Ti2AlC MAX phase (space group P63/mmc); OFR2; formation energy: -0.81 eV per atom
ordered Mg₀.₃₇₅Zn₀.₆₂₅O (space group #156); GW (G0W0@HSE06); computed band gap: 3.83 eV
ordered Cs₂CaMg₀.₅Zn₀.₅As₂ (space group #121); SOGGA; formation energy: -0.66 eV per atom
LaYCN₂O₂ (space group #156), at 20 GPa; HISS+SOC; computed band gap: 5.74 eV
MgPd2In3 (space group P6/mmm); r²SCAN; volume: 21.2 Å³ per atom
Ag₅F₄Br (space group #87); r²SCAN+D3(BJ); formation energy: -1.02 eV per atom
Cs2KAlCl6 (space group Fm-3m); r²SCAN; volume: 30.2 Å³ per atom
Ru5Ge (space group P2/m), +2% uniaxial strain along [010], other dimensions held; HSE; lowest optical phonon at the zone centre (negative if imaginary): -39.88 cm⁻¹
ZrPtPb (space group F-43m), on the lattice of ZrPtSn; HSEsol; computed smallest direct gap: 2.096 eV
SrHfPt₂ (space group #123); HSE; formation energy: -1.02 eV per atom
MnFeS₂ (space group #115); rVV10 (remark: doubtful; without LO-TO splitting); highest zone-center phonon: 363 cm⁻¹
Y₃PdAl₃Ge₂ (space group #189); GGA-PBEsol; formation energy: -0.88 eV per atom
YScInN₃ (space group #107), -0.8% biaxial strain in the (001) plane; HSE; computed smallest direct gap: 1.744 eV
Si3GeSn2 (space group P3m1), -1.5% biaxial strain in the (0001) plane; MACE-MPA-0 (machine-learned potential); energy relative to the unstrained cell: 4.314 meV/atom; mean in-plane stress, positive in tension: -1.824 GPa
N₂H₈AtCl (space group #216), at 6 GPa; r²SCAN+D3(BJ); volume: 9.9 Å³ per atom
Cs₂SrMgBr₆ (space group #225); GGA-PBEsol; Poisson's ratio (Hill average): 0.294; longitudinal speed of sound in a polycrystal: 3.060 km/s; transverse speed of sound in a polycrystal: 1.652 km/s; elastic Debye temperature: 167.8 K
Ta₂AlC MAX phase (space group #194), -2.4% biaxial strain in the (10-10) plane; HSE; lowest optical phonon at the zone centre (negative if imaginary): 71.34 cm⁻¹
BeMg4Se3Te2 (space group Imm2); MACE-MPA-0 (machine-learned potential); shear modulus (Hill average): 18.41 GPa; Young's modulus (Hill average): 49.04 GPa; Poisson's ratio (Hill average): 0.332; longitudinal speed of sound in a polycrystal: 4.504 km/s; transverse speed of sound in a polycrystal: 2.261 km/s; elastic Debye temperature: 249.9 K
In₂ZrBr₆ (space group #164); r²SCAN+rVV10; volume: 32.1 Å³ per atom
KMgSb (space group #129); evGW0@r²SCAN; computed smallest direct gap: 2.377 eV
K₂CaZnF₆ (space group #225); PET-MAD-S 1.6 (machine-learned potential); formation energy: -3.29 eV per atom
K₅LiO₂Po (space group #123); r²SCAN (remark: without LO-TO splitting); highest zone-center phonon: 796 cm⁻¹
TaWTi₂C₄ (space group #25); GGA-PBEsol; density of states within about 0.2 eV of the Fermi level: 0.815 states/eV per atom; shear modulus (Hill average): 101.2 GPa; Young's modulus (Hill average): 270.2 GPa; Poisson's ratio (Hill average): 0.335; longitudinal speed of sound in a polycrystal: 6.432 km/s; transverse speed of sound in a polycrystal: 3.201 km/s
PtTeO4 (space group I-4); GGA-PBEsol (remark: doubtful: two programs disagree under PBEsol); formation energy: -0.46 eV per atom
half-Heusler TiPtGe (space group #216), -1% uniaxial strain along [001]; GGA-PBEsol; volume: 17.2 Å³ per atom
ordered Ba₂Si₀.₅Ge₀.₅O₄ (space group #31), at 16 GPa; PET-OMat-S (machine-learned potential) (remark: without LO-TO splitting); highest zone-center phonon: 950 cm⁻¹
Mn₂IrIn (space group #216); mBEEF (remark: not the ground state); density of states within about 0.2 eV of the Fermi level: 0.323 states/eV per atom; mean Fermi velocity: 5.726 10⁵ m/s; spin polarisation near the Fermi level: 30.27 %; largest spin moment on one atom: 4.027 μB
CuSc₃As₂Te₂ (space group #115); GGA-PBEsol; formation energy: -0.69 eV per atom
InGaAl2Sb4 (space group C2/m); r²SCAN; formation energy: 0.03 eV per atom
carbon diselenide (space group #64), at 3 GPa; DFT-LDA; lowest optical phonon at the zone centre (negative if imaginary): 54.95 cm⁻¹
FeCu₂Ga₄ (space group #139); PET-OMat-S (machine-learned potential); formation energy: -0.07 eV per atom
ordered Hg₀.₂₅Mg₀.₇₅Te₀.₅Se₀.₅ (space group #35); DFT-LDA; electron effective mass: 0.11 electron masses